Simulation summary

With r2SCAN with spin–orbit coupling, we obtain for B2 Mn5 Nb1 Sc2 [P4/mbm] an orbital moment μL of Sc for spins parallel to the c axis of 0.003 μ_B and a μ_orb of Sc (spins ∥ a) of 0.001 μ_B.
Calculations on Al2 Mn1 S2 Se2 [C2] with r2SCAN with spin–orbit coupling yield a mL(Mn) with the spin axis along [1 0.58 0.23] of 0.009 μ_B and a mL(Mn) with the spin axis along [1 −0.92 −0.20] of 0.009 μ_B.
Calculations on Ag2 Ce1 Cl8 Hg1 [P2/m] with r2SCAN+rVV10 yield an Ag-site field-gradient asymmetry parameter of 0.33, a principal EFG component Vzz at the Hg site of -33.5 ×10²¹ V/m², a Hg-site field-gradient asymmetry parameter of 0.25, a magnitude of the Hg quadrupole coupling constant of 313 MHz and a highest-frequency Hg NQR line of 158 MHz.
With r2SCAN+rVV10 with HSE06 band edges, we obtain for a gadolinium substitutional on strontium (GdSr) in Al1 Ge1 P1 Sr2 [P2_1/m] (site multiplicity 2, Wyckoff letter e, coordinates 0.23 0.25 0.96) (remark: further charges may be stable; 4f levels left out) a (+/0) donor level above the valence band of 0.67 eV and a (+/0) donor level below the conduction band of 0.02 eV.